Z-phase TaCrN [P4/nmm] was studied in rev-vdW-DF2, where its density of electronic states g(E) within roughly 0.2 eV on either side of the Fermi level equals 0.357 states/eV per atom.